Crystal & Symmetry & Theory & Result \\
\hline
Fe14 Ir1 Mn1 & #65 & r2SCAN & zz component of the Ir electric-field-gradient tensor in its principal axis system -2.67 ×10²¹ V/m²; EFG asymmetry (Ir) 0.90 \\
Pt2Cu3Zn & Cmmm & r2SCAN & zz component of the Pt electric-field-gradient tensor in its principal axis system 4.27 ×10²¹ V/m²; EFG asymmetry (Pt) 0.47 \\
Ir1 Mg1 Pd1 Zn1 & #47 & r2SCAN & zz component of the Ir electric-field-gradient tensor in its principal axis system -7.12 ×10²¹ V/m²; EFG asymmetry (Ir) 0.58 \\
Au4 Mg2 Y1 Zr1 & #123 & r2SCAN & zz component of the Au electric-field-gradient tensor in its principal axis system 4.83 ×10²¹ V/m²; EFG asymmetry (Au) 0.82; magnitude of the Au quadrupole coupling constant 63.9 MHz; highest pure quadrupole resonance frequency of gold 35.3 MHz \\
Ba2IrPdIn4 & Amm2 & r2SCAN & zz component of the Ir electric-field-gradient tensor in its principal axis system 22.5 ×10²¹ V/m²; EFG asymmetry (Ir) 0.18; magnitude of the Ir quadrupole coupling constant 444 MHz; highest pure quadrupole resonance frequency of iridium 223 MHz \\
C3 Os1 Sc3 & #63 & r2SCAN & zz component of the Os electric-field-gradient tensor in its principal axis system -42.3 ×10²¹ V/m²; EFG asymmetry (Os) 0.45; magnitude of the Os quadrupole coupling constant 880 MHz; highest pure quadrupole resonance frequency of osmium 454 MHz \\
Ba1 Ga1 Mg2 Pt1 & #123 & r2SCAN & zz component of the Ba electric-field-gradient tensor in its principal axis system -0.78 ×10²¹ V/m²; EFG asymmetry (Ba) 0.00; magnitude of the Ba quadrupole coupling constant 4.47 MHz; highest pure quadrupole resonance frequency of barium 2.24 MHz; EFG asymmetry (Mg) 0.24 \\
Ag3 Co2 La8 & #12 & r2SCAN & zz component of the Co electric-field-gradient tensor in its principal axis system 9.11 ×10²¹ V/m²; EFG asymmetry (Co) 0.30; magnitude of the Co quadrupole coupling constant 92.5 MHz; highest pure quadrupole resonance frequency of cobalt 19.6 MHz \\
Hg2TcI8 & C2/m & r2SCAN+rVV10 & zz component of the Hg electric-field-gradient tensor in its principal axis system 19.4 ×10²¹ V/m²; EFG asymmetry (Hg) 0.85; magnitude of the Hg quadrupole coupling constant 182 MHz; highest pure quadrupole resonance frequency of mercury 101 MHz \\
Au4 Ba1 Pt2 & #139 & r2SCAN & zz component of the Au electric-field-gradient tensor in its principal axis system 22.6 ×10²¹ V/m²; EFG asymmetry (Au) 0.98; magnitude of the Au quadrupole coupling constant 299 MHz; highest pure quadrupole resonance frequency of gold 172 MHz \\
Au1 Bi2 Se2 & #11 & r2SCAN+rVV10 & zz component of the Au electric-field-gradient tensor in its principal axis system 13.8 ×10²¹ V/m²; EFG asymmetry (Au) 0.26; magnitude of the Au quadrupole coupling constant 183 MHz; highest pure quadrupole resonance frequency of gold 92.3 MHz \\
Ir1 La8 Pt1 Rh2 & #10 & r2SCAN & zz component of the Ir electric-field-gradient tensor in its principal axis system -27.4 ×10²¹ V/m²; EFG asymmetry (Ir) 0.35; magnitude of the Ir quadrupole coupling constant 541 MHz; highest pure quadrupole resonance frequency of iridium 276 MHz \\
Pt1 Rh1 Ti1 & #194 & r2SCAN & zz component of the Pt electric-field-gradient tensor in its principal axis system -10.6 ×10²¹ V/m²; EFG asymmetry (Pt) 0.00 \\
Ag1 Au4 Pt1 & #36 & r2SCAN & zz component of the Pt electric-field-gradient tensor in its principal axis system -4.45 ×10²¹ V/m²; EFG asymmetry (Pt) 0.37 \\
Cu2 Ir1 Zn1 & #123 & r2SCAN & zz component of the Ir electric-field-gradient tensor in its principal axis system -6.44 ×10²¹ V/m²; EFG asymmetry (Ir) 0.00; magnitude of the Ir quadrupole coupling constant 127 MHz; highest pure quadrupole resonance frequency of iridium 63.6 MHz \\
La4Pt2In5 & P2/m & r2SCAN & zz component of the Pt electric-field-gradient tensor in its principal axis system 34.8 ×10²¹ V/m²; EFG asymmetry (Pt) 0.35 \\
Au1 In1 Pd14 & #38 & r2SCAN & zz component of the Au electric-field-gradient tensor in its principal axis system 10.5 ×10²¹ V/m²; EFG asymmetry (Au) 0.31; magnitude of the Au quadrupole coupling constant 139 MHz; highest pure quadrupole resonance frequency of gold 70.7 MHz \\
Cr1 Gd1 Ir1 O6 & #163 & r2SCAN+U & zz component of the Ir electric-field-gradient tensor in its principal axis system 6.98 ×10²¹ V/m²; EFG asymmetry (Ir) 0.00; magnitude of the Ir quadrupole coupling constant 138 MHz; highest pure quadrupole resonance frequency of iridium 68.9 MHz \\
Au1 Ge4 La2 Ni3 & #115 & r2SCAN & zz component of the Au electric-field-gradient tensor in its principal axis system -4.37 ×10²¹ V/m²; EFG asymmetry (Au) 0.00 \\
Cs1 O4 Os1 Rb2 & #119 & r2SCAN & zz component of the Os electric-field-gradient tensor in its principal axis system 64.5 ×10²¹ V/m²; EFG asymmetry (Os) 0.40 \\
HgBeTe2 & P-4m2 & r2SCAN+rVV10 & zz component of the Hg electric-field-gradient tensor in its principal axis system -10.7 ×10²¹ V/m²; EFG asymmetry (Hg) 0.00; magnitude of the Hg quadrupole coupling constant 101 MHz; highest pure quadrupole resonance frequency of mercury 50.3 MHz \\
In1 Ir1 Sc2 & #123 & r2SCAN & zz component of the Ir electric-field-gradient tensor in its principal axis system 8.05 ×10²¹ V/m²; EFG asymmetry (Ir) 0.00 \\
KAuIn3 & I4mm & r2SCAN & zz component of the Au electric-field-gradient tensor in its principal axis system -5.69 ×10²¹ V/m²; EFG asymmetry (Au) 0.00 \\
Nb3 Pt2 Ru1 & #51 & r2SCAN & zz component of the Pt electric-field-gradient tensor in its principal axis system 6.36 ×10²¹ V/m²; EFG asymmetry (Pt) 0.92 \\